{"compound": "monoclinic Al₂ZnSe₂S₂", "space_group": "C2", "method": "DFT-HSE06", "computed least direct gap [eV]": 3.61}
{"compound": "orthorhombic Ho₂TeSe₂", "space_group": "Fddd", "method": "DFT-HSE06", "remark": "4f levels left out", "computed least direct gap [eV]": 1.46}